compound	symmetry	system	method	remark	result	expt.
NbPt2	Immm	(010) surface, 8.0 Å film	PBE	-	density of states within about 0.2 eV of the Fermi level 0.783 states/eV per atom	-
Mo$_{2}$S$_{3}$Se	C2/m	sheet, 3 layers	rev-vdW-DF2	doubtful	ionization potential 5.2 eV	-
Co	Fm-3m	(001) surface, 20.8 Å film	PW91	doubtful: it includes the strain energy of another functional's geometry	surface energy 2.8 J/m2	Co (Fm-3m): mean surface energy 2.282 J/m² (high temperature, near melting point)
lanthanum lutetium oxide	P3m1	-	MACE-MPA-0+D3(BJ) (machine-learned potential)	-	volume 14 Å³/atom	-
PtNi$_{3}$	C2/c	(001) surface plane, 7.3 Å film	LDA	-	work function 5.2 eV	-
Mo4SeS3Te4	-	neutral Mo vacancy (next to 2 S, 1 Se and 3 Te) in a sheet, 36-atom cell	PBEsol	doubtful: the moment doesn't fit the electron count, so bands are partly filled on this k-mesh	net spin moment of the cell 1.161 μB; largest spin moment on one atom 0.166 μB	-
iron	Fm$\bar{3}$m	(001) surface plane, 13.6 Å film	r2SCAN	doubtful	density of states within about 0.2 eV of the Fermi level 1.804 states/eV per atom	-
AuAl	Pnma	(001) surface plane, 6.3 Å film	MACE-MPA-0 (machine-learned potential)	-	surface energy 1.0 J/m2	-
GaAlBi$_{2}$	P3m1	(11$\bar{2}$0) surface plane, 4.5 Å film	PBEsol	-	mean distance to the nearest neighbour 2.703 Å; distance between the film's outermost nuclei 2.889 Å; shortest distance between two atoms 2.692 Å	-
ZrSnS$_{4}$	P3m1	P$_\text{S}$ (site 4 of 4), 1 in 16	PBE+D3(BJ)	doubtful	net spin moment of the cell 0.926 μB	-
CdInAlO$_{4}$	R3m	Ga$_\text{Al}$, 1 in 4	vdW-DF2	doubtful: it includes the strain energy of another functional's geometry	substitution energy 3.4 eV	-
HgZnSSe	R3m	(11-20) surface, 8.1 Å film	PBE	-	electron affinity 4.5 eV	-
ScInS$_{3}$	Cm	(010) surface plane, 7.6 Å film	HSE06	-	calculated smallest direct gap 2.530 eV	-
gallium(II) sulfide	-	Ga$_\text{S}$ (q = 0) in a sheet, 36-atom cell, S-rich	PBEsol	-	formation energy 5.0 eV	-
Sn$_{3}$Ge$_{5}$	R3m	V$_\text{Ge}$ (q = 0) (site 4 of 5), 32-atom cell, Ge-rich	LDA	doubtful: it includes the strain energy of another functional's geometry	formation energy 1.9 eV	-
tetragonal cesium superoxide	-	(100) surface plane, 6.7 Å film	r2SCAN	doubtful: it includes the strain energy of another functional's geometry	surface energy 0.2 J/m2	-
rutile (titanium dioxide)	-	V$_\text{Ti}$ (q = 0), under -1% of biaxial strain in the (001) plane, 48-atom cell	PBEsol	-	net spin moment of the cell 2.096 μB; largest spin moment on one atom 0.736 μB	-
In$_{2}$AlGaSSe$_{3}$	P3m1	-	PBE+D3(BJ)	-	calculated widest gap near the Fermi level 0.879 eV; calculated gap between filled and empty levels 0.879 eV	-
pyrite-type platinum diantimonide	-	Cu$_\text{Pt}$, 1 in 8	PBEsol	-	substitution energy 1.9 eV	-
Co2NiSi6	C2/m	neutral O interstitial, 36-atom cell	LDA	-	density of states within about 0.4 eV of the Fermi level 0.217 states/eV per atom	-
MnSbSe$_{2}$I	C2/m	V$_\text{Mn}$ (q = 0) (next to 4 I and 2 Se), 30-atom cell	r2SCAN0	-	net spin moment of the cell 23 μB; largest spin moment on one atom 4.579 μB	-
RuPdSi$_{4}$	R$\bar{3}$m	Ge$_\text{Si}$ (10-fold site), 1 in 16	PBEsol	-	density of states within about 0.4 eV of the Fermi level 0.367 states/eV per atom	-
Si$_{2}$GeN$_{4}$	P2$_{1}$/m	S$_\text{N}$ (site 2 of 4), 1 in 16	MACE-MPA-0+D3(BJ) (machine-learned potential)	-	substitution energy 2.5 eV	-
MnFeNi2	I-4m2	-	MACE-MPA-0 (machine-learned potential)	without LO-TO splitting	highest zone-center phonon 242 cm-1	-